DFT results

PBEsol gives a neutral missing silver atom (v_Ag) (site 3 of 3) in trigonal NiAg3In6 (space group P3m1, No. 156) (30-atom cell, from the pure elements) (remark: doubtful) a formation energy of -0.07 eV.
r2SCAN gives a neutral missing magnesium atom (v_Mg) (site 1 of 4) in trigonal Mg4Sn3Ge3O16 (space group P3m1, No. 156) (26-atom cell, from the pure elements) a formation energy of 9.72 eV.